Calculated properties

| compound | space group | system | functional | remark | surface formation energy [J/m^2] |
|---|---|---|---|---|---|
| Ir5CoAl6 | Cmmm | (010) surface, 19.1 Å film | DFT (PBE) | - | 1.77 |
| GeSb₂Se₄(112̄0) surface | R3̄m | 9.6 Å thick film | DFT (PBEsol) | doubtful: the cell's symmetry or starting geometry may have kept it from a lower structure | 0.19 |
| MnP-type PdGe | Pnma | (010) surface, 7.2 Å film | revPBE | doubtful: it includes the strain energy of another functional's geometry | 1.03 |
| ScZnInO₄(112̄0) surface | R3m | 3.4 Å thick film | DFT (PBE) | - | 0.79 |
| monoclinic gallium oxide(100) surface | - | 6.0 Å thick film | DFT (PBE) | doubtful: it includes the strain energy of another functional's geometry | 0.36 |
| Nb₂Mo₃(100) surface | C2/m | 13.0 Å thick film | DFT (LDA) | doubtful: it includes the strain energy of another functional's geometry | 3.26 |
| Cd₂PI(112̄0) surface | P3m1 | 8.7 Å thick film | DFT (PBE) | doubtful: it includes the strain energy of another functional's geometry | 0.24 |
| α-ThSi2-type strontium disilicide(110) surface | - | 6.2 Å thick film | PBE+D3 | doubtful: it includes the strain energy of another functional's geometry | 0.85 |
| ScAl₂P₃(112̄0) surface | P6̄m2 | 3.6 Å thick film | DFT (PBE) | doubtful: it includes the strain energy of another functional's geometry | 0.58 |
| Sc₂OSSe(112̄0) surface | P6₃mc | 7.1 Å thick film | SevenNet-0 (machine-learned potential) | - | 0.50 |
| iron palladium(112̄0) surface | R3̄m | 8.0 Å thick film | PET-OMat-S (machine-learned potential) | - | 1.74 |
| iron arsenic sulfide(100) surface | P2₁/c | 5.2 Å thick film | CHGNet 0.3.0 (machine-learned potential) | - | 0.77 |